{"formula": "monoclinic HfO2", "case": "C_O-Nb_Hf complex, charge +2, spin 1/2, on the O site with 3 Hf at a mean 2.08 Å, about C1 symmetry, nucleus: Hf with 7 O at 2.04 to 2.29 Å, 3.06 Å from the atom with the most spin", "xc": "PBEsol on HSE06 geometries", "net spin on the atom (in its Voronoi cell) [electrons]": 0.008}
{"formula": "3C-SiC", "sg": "#216", "case": "Cr_Si, 3C polytype, charge +1, spin 1/2, about D2d symmetry, nucleus: Cr with 4 C at 1.89 to 1.90 Å, part of the defect and with the most spin", "xc": "r2SCAN on HSE06 geometries", "net spin on the atom (in its Voronoi cell) [electrons]": 1.216}